DFT results

When CoTeO4 (I41md, tetragonal) is calculated with r²SCAN+rVV10, the largest atomic magnetic moment is 2.58 Bohr magnetons, the saturation magnetisation μ_0M_s is 0.00 T, the spin polarization ratio at the Fermi energy (absolute value) is 0.0 % and the energy by which FM order is favored over the best competing order is -41.4 meV per magnetic atom. We ran r2SCAN on Sr2Cu2CoO2Se2 (I4/mmm, tetragonal) and found that its largest atomic magnetic moment is 2.39 Bohr magnetons and its saturation magnetisation μ_0M_s is 0.00 T. We ran r²SCAN+U on CsNiAsO4 (R-3, rhombohedral) and found that its largest atomic magnetic moment is 1.72 Bohr magnetons, its saturation magnetisation μ_0M_s is 0.00 T and its energy by which FM order is favored over the best competing order is -5 meV per magnetic atom. We ran r²SCAN+U on Co2F7 (Cm) (remark: the magnetic order is undecided) and found that its largest atomic magnetic moment is 3.27 Bohr magnetons, its saturation magnetisation μ_0M_s is 0.00 T and its energy by which FM order is favored over the best competing order is -99 meV per magnetic atom. We ran r²SCAN+U on Li4Cr3F12 (P-1, triclinic) (remark: the magnetic order is undecided) and found that its largest atomic magnetic moment is 3.16 Bohr magnetons, its saturation magnetisation μ_0M_s is 0.60 T and its energy by which FM order is favored over the best competing order is 0.0 meV per magnetic atom. We ran r²SCAN+U on LiFeSi2O6 (P32, trigonal) and found that its largest atomic magnetic moment is 3.80 Bohr magnetons, its saturation magnetisation μ_0M_s is 0.00 T and its energy by which FM order is favored over the best competing order is -6 meV per magnetic atom. When LiVP2O7 (P21, monoclinic) is calculated with r²SCAN+U, the largest atomic magnetic moment is 1.55 Bohr magnetons, the saturation magnetisation μ_0M_s is 0.18 T and the energy by which FM order is favored over the best competing order is 1 meV per magnetic atom. We ran r²SCAN+rVV10 on PdTcCl6 (P-31c, trigonal) and found that its largest atomic magnetic moment is 2.00 Bohr magnetons and its saturation magnetisation μ_0M_s is 0.00 T. We ran r2SCAN on Na3Ba2V2Se8 (P2, monoclinic) and found that its largest atomic magnetic moment is 0.94 Bohr magnetons, its saturation magnetisation μ_0M_s is 0.00 T and its energy by which FM order is favored over the best competing order is 0.0 meV per magnetic atom. We ran r2SCAN on Fe2RuH6 (I4/mmm, tetragonal) and found that its largest atomic magnetic moment is 3.26 Bohr magnetons, its saturation magnetisation μ_0M_s is 0.00 T and its energy by which FM order is favored over the best competing order is -161.2 meV per magnetic atom. We ran r²SCAN+U on Cr4B6O15 (P21) (remark: the magnetic order is undecided) and found that its largest atomic magnetic moment is 2.37 Bohr magnetons, its saturation magnetisation μ_0M_s is 0.00 T and its energy by which FM order is favored over the best competing order is -34 meV per magnetic atom. When Sr3FeRuO7 (I4mm, tetragonal) is calculated with r2SCAN, the largest atomic magnetic moment is 3.55 Bohr magnetons, the saturation magnetisation μ_0M_s is 0.00 T, the spin polarization ratio at the Fermi energy (absolute value) is 0.0 % and the energy by which FM order is favored over the best competing order is -6 meV per magnetic atom. When LiFe2Cl6 (Fdd2) is calculated with r²SCAN+rVV10, the largest atomic magnetic moment is 3.80 Bohr magnetons, the saturation magnetisation μ_0M_s is 0.00 T and the energy by which FM order is favored over the best competing order is -3.4 meV per magnetic atom. We ran r2SCAN on Na2MnBi2 (Ibam, orthorhombic) and found that its largest atomic magnetic moment is 3.98 Bohr magnetons, its saturation magnetisation μ_0M_s is 0.23 T, its spin polarization ratio at the Fermi energy (absolute value) is 100 % and its energy by which FM order is favored over the best competing order is 72 meV per magnetic atom. We ran r²SCAN+rVV10 on FeC2N4H2 (Pnnm, orthorhombic) and found that its largest atomic magnetic moment is 3.34 Bohr magnetons and its saturation magnetisation μ_0M_s is 0.00 T. When YFeCo (P4/nmm, tetragonal) is calculated with PBE, the largest atomic magnetic moment is 2.30 Bohr magnetons, the saturation magnetisation μ_0M_s is 0.67 T, the spin polarization ratio at the Fermi energy (absolute value) is 44 % and the energy by which FM order is favored over the best competing order is 0.0 meV per magnetic atom.